{"formula": "ordered ScAl0.5Ga0.5O3", "sg": "Cm", "case": "(010) plane strained biaxially by +1.2%", "xc": "PET-OMat-S (machine-learned potential)", "elastic strain energy [meV per atom]": 3.549, "average of the two in-plane principal stresses (tension taken as positive) [GPa]": 4.094}
{"formula": "tetragonal perovskite lead titanate", "case": "uniaxial [001] strain of +1.6%", "xc": "DFT-PBE", "elastic strain energy [meV per atom]": 0.132, "uniaxial normal stress (compression negative) [GPa]": 0.471}
{"formula": "beta-MnNi", "case": "+3% [001]/[110] shear strain", "xc": "MEAM (force field)", "elastic strain energy [meV per atom]": 3.004, "τ [GPa]": 2.746}
{"formula": "GeSnO4", "sg": "P21/c", "case": "+1.6% biaxial strain in the (001) plane", "xc": "DFT-r2SCAN", "elastic strain energy [meV per atom]": 5.984, "average of the two in-plane principal stresses (tension taken as positive) [GPa]": 5.441}
{"formula": "Ca2H3PO6", "sg": "P-62m", "case": "+1.2% uniaxial strain along [0001]", "xc": "MACE-MPA-0 (machine-learned potential)", "elastic strain energy [meV per atom]": 0.367, "uniaxial normal stress (compression negative) [GPa]": 0.866}
{"formula": "LaMg7", "sg": "P4/mmm", "case": "(001) plane strained biaxially by -2%", "xc": "DFT (LDA)", "remark": "doubtful: it includes the strain energy of another functional's geometry", "elastic strain energy [meV per atom]": -0.650}
{"formula": "Bi7AsSe4", "sg": "P3m1", "case": "+1.5% shear strain between [1-100] and [0001]", "xc": "PBE+D3(BJ)", "remark": "doubtful", "elastic strain energy [meV per atom]": 0.150}
{"formula": "wurtzite indium antimonide", "case": "(0001) plane strained biaxially by -2%", "xc": "DFT (LDA)", "elastic strain energy [meV per atom]": 8.794, "average of the two in-plane principal stresses (tension taken as positive) [GPa]": -2.100}
{"formula": "SnHfSr3O7", "sg": "I4mm", "case": "+2.25% biaxial strain in (001), no Poisson relaxation", "xc": "MACE-MPA-0 (machine-learned potential)", "elastic strain energy [meV per atom]": 13.40, "average of the two in-plane principal stresses (tension taken as positive) [GPa]": 6.051}
{"formula": "Co3RhRu4", "sg": "Pmm2", "case": "(001) plane strained biaxially by +1%", "xc": "SevenNet-l3i5 (machine-learned potential)", "elastic strain energy [meV per atom]": 2.465, "average of the two in-plane principal stresses (tension taken as positive) [GPa]": 3.050}
{"formula": "α-tungsten diphosphide", "case": "+1% biaxial strain in (010), no Poisson relaxation", "xc": "SevenNet-0 (machine-learned potential)", "elastic strain energy [meV per atom]": 3.903, "average of the two in-plane principal stresses (tension taken as positive) [GPa]": 4.145}
{"formula": "aluminum tantalate", "sg": "Cmmm", "case": "(100) plane strained biaxially by -1%", "xc": "DFT (LDA)", "elastic strain energy [meV per atom]": 4.730, "average of the two in-plane principal stresses (tension taken as positive) [GPa]": -6.904}
{"formula": "ordered Ge0.4Si0.6", "sg": "C2/m", "case": "(001) plane strained biaxially by +1.2%", "xc": "DFT-PBEsol", "elastic strain energy [meV per atom]": 3.029, "average of the two in-plane principal stresses (tension taken as positive) [GPa]": 1.879}
{"formula": "BiNi2Y2Sb", "sg": "R3m", "case": "(0001) plane strained biaxially by +1.5%", "xc": "PET-OMat-S (machine-learned potential)", "elastic strain energy [meV per atom]": 4.796, "average of the two in-plane principal stresses (tension taken as positive) [GPa]": 2.292}
{"formula": "trigonal lithium niobate", "case": "uniaxial ε_[0001] = +1.6%, ε⊥ = 0", "xc": "DFT-PBEsol", "elastic strain energy [meV per atom]": 1.625, "uniaxial normal stress (compression negative) [GPa]": 3.672}
{"formula": "Cu2AuAgLa4Se8", "sg": "P2", "case": "uniaxial [010] strain of +3%", "xc": "DFT-PBEsol", "elastic strain energy [meV per atom]": 2.199, "uniaxial normal stress (compression negative) [GPa]": 1.025}